## UNi2Si2 [I4/mmm]
r2SCAN results
remark: metallic, and in good metals electrons carry most of the heat
Pugh ratio (K/G): 1.93
longitudinal wave velocity: 5.21 km s⁻¹
sound velocity v_T (shear mode): 2.88 km s⁻¹
mean sound speed: 3.21 km s⁻¹
θ_D: 389 K
minimum lattice thermal conductivity: 1.0 W/(m·K)

## V2Ru3Si [Cmmm]
r2SCAN results
remark: metallic, and in good metals electrons carry most of the heat
Pugh ratio (K/G): 2.08
longitudinal wave velocity: 6.84 km s⁻¹
sound velocity v_T (shear mode): 3.71 km s⁻¹
mean sound speed: 4.13 km s⁻¹
θ_D: 523 K
minimum lattice thermal conductivity: 1.4 W/(m·K)

## Ba₇Ag(BO₃)₆ [P1̄]
r2SCAN results
Pugh ratio (K/G): 2.39
longitudinal wave velocity: 4.40 km s⁻¹
sound velocity v_T (shear mode): 2.28 km s⁻¹
mean sound speed: 2.56 km s⁻¹
θ_D: 308 K
minimum lattice thermal conductivity: 0.82 W/(m·K)

## SO₂ [Aea2]
r2SCAN+rVV10 results
Pugh ratio (K/G): 1.82
longitudinal wave velocity: 3.12 km s⁻¹
sound velocity v_T (shear mode): 1.76 km s⁻¹
mean sound speed: 1.96 km s⁻¹
θ_D: 227 K
minimum lattice thermal conductivity: 0.56 W/(m·K)

## La₄B₄Br₅ [C2/m]
r2SCAN+rVV10 results
remark: metallic, and in good metals electrons carry most of the heat
Pugh ratio (K/G): 1.53
longitudinal wave velocity: 3.25 km s⁻¹
sound velocity v_T (shear mode): 1.92 km s⁻¹
mean sound speed: 2.13 km s⁻¹
θ_D: 215 K
minimum lattice thermal conductivity: 0.45 W/(m·K)

## Y₂V₂O₇ [P1̄]
r2SCAN+U results
Pugh ratio (K/G): 2.85
longitudinal wave velocity: 6.41 km s⁻¹
sound velocity v_T (shear mode): 3.14 km s⁻¹
mean sound speed: 3.52 km s⁻¹
θ_D: 430 K
minimum lattice thermal conductivity: 1.2 W/(m·K)

## La2Cu3Ga4Al [P-4m2]
r2SCAN results
remark: metallic, and in good metals electrons carry most of the heat
Pugh ratio (K/G): 1.78
longitudinal wave velocity: 4.82 km s⁻¹
sound velocity v_T (shear mode): 2.73 km s⁻¹
mean sound speed: 3.04 km s⁻¹
θ_D: 341 K
minimum lattice thermal conductivity: 0.81 W/(m·K)

## SrCa₂Pd₂ [P4/mbm]
r2SCAN results
remark: metallic, and in good metals electrons carry most of the heat
Pugh ratio (K/G): 2.11
longitudinal wave velocity: 3.76 km s⁻¹
sound velocity v_T (shear mode): 2.02 km s⁻¹
mean sound speed: 2.26 km s⁻¹
θ_D: 225 K
minimum lattice thermal conductivity: 0.49 W/(m·K)